{"compound": "Bi3SbTe6", "space_group": "R3m", "method": "an independent-particle absorption spectrum (r²SCAN, shifted to HSE06's gap)", "theoretical absorption onset offset E_onset − E_g [eV]": 0.16, "birefringence at 589 nm": 0.215, "optical constant n at 589 nm": 6.15}
{"compound": "Si3As4", "space_group": "P-43m, #215", "system": "gap: own, wavelength: 589, thickness: 500", "method": "DFT-r2SCAN", "theoretical absorption onset offset E_onset − E_g [eV]": 0.26, "theoretical Kane parameter E_p for the transition across the lowest direct bandgap [eV]": 0.02, "optical constant n at 589 nm": 4.14, "birefringence at 589 nm": 0.000}
{"compound": "sphalerite ZnTe", "system": "gap: G0W0, wavelength: 589, thickness: 100", "method": "an independent-particle absorption spectrum (r²SCAN, shifted to G0W0's gap)", "theoretical absorption onset offset E_onset − E_g [eV]": 0.03, "optical constant n at 589 nm": 2.87, "birefringence at 589 nm": 0.000, "observed": "refractive index 2.99 (cubic, at 633 nm)"}
{"compound": "lanthanum yttrium oxide La3YO6", "space_group": "R-3, #148", "method": "an independent-particle absorption spectrum (r²SCAN, shifted to HSE06's gap)", "theoretical absorption onset offset E_onset − E_g [eV]": 0.34, "birefringence at 589 nm": 0.009, "optical constant n at 589 nm": 1.96}
{"compound": "Al2GeO4", "space_group": "Ama2, #40", "system": "gap: HSE06, wavelength: 589, thickness: 500", "method": "an independent-particle absorption spectrum (r²SCAN, shifted to HSE06's gap)", "theoretical absorption onset offset E_onset − E_g [eV]": 0.11, "optical constant n at 589 nm": 1.78, "birefringence at 589 nm": 0.103}
{"compound": "Sr4Ta6O19", "space_group": "I23", "system": "gap: HSE06, wavelength: 589, thickness: 500", "method": "an independent-particle absorption spectrum (r²SCAN, shifted to HSE06's gap)", "theoretical absorption onset offset E_onset − E_g [eV]": 0.74, "optical constant n at 589 nm": 2.03, "birefringence at 589 nm": 0.000}
{"compound": "hexagonal GaYO3", "space_group": "P63cm, #185", "system": "gap: HSE06, wavelength: 589, thickness: 500", "method": "an independent-particle absorption spectrum (r²SCAN, shifted to HSE06's gap)", "theoretical absorption onset offset E_onset − E_g [eV]": 0.24, "optical constant n at 589 nm": 1.94, "birefringence at 589 nm": 0.007}
{"compound": "Ba4Ta2O9", "space_group": "P63/m", "system": "gap: own, wavelength: 589, thickness: 500", "method": "DFT-r2SCAN", "theoretical absorption onset offset E_onset − E_g [eV]": 0.12, "theoretical Kane parameter E_p for the transition across the lowest direct bandgap [eV]": 0.14, "optical constant n at 589 nm": 1.95, "birefringence at 589 nm": 0.069}